First-principles data

InGaAl2O6 (R3) by DFT (PBE) (remark: doubtful: it includes the strain energy of another functional's geometry) → heat of formation -2.26 eV atom⁻¹
TaSnSe4 (P2/m), sheet, 1 layer by SevenNet-0 (machine-learned potential) (remark: doubtful: it includes the strain energy of another functional's geometry) → heat of formation -0.60 eV atom⁻¹
Hf₂S₈SnTi (Cm, no. 8), atomically thin sheet, 1 layer by vdW-DF-cx (remark: doubtful: it includes the strain energy of another functional's geometry) → heat of formation -1.30 eV atom⁻¹
Lu₃Os₈Sc (P3m1, no. 156) by DFT (PBE) → heat of formation -0.35 eV atom⁻¹
Fe₃Sn (Fm3̄m, no. 225) by MACE-MPA-0 (machine-learned potential) → heat of formation 0.09 eV atom⁻¹
WMoTe4 (Pmn21) by optB86b-vdW (remark: doubtful: it includes the strain energy of another functional's geometry) → heat of formation -0.15 eV atom⁻¹
orthorhombic CaO₃Zr (Pnma, no. 62) by DFT (PBEsol) (remark: doubtful: it includes the strain energy of another functional's geometry) → heat of formation -3.40 eV atom⁻¹; vs measured: formation enthalpy -1766.9 kJ/mol (perovskite, 298.15 K)
Nb₂O₈ScY (P2, no. 3) by DFT (PBE) (remark: doubtful: it includes the strain energy of another functional's geometry) → heat of formation -3.01 eV atom⁻¹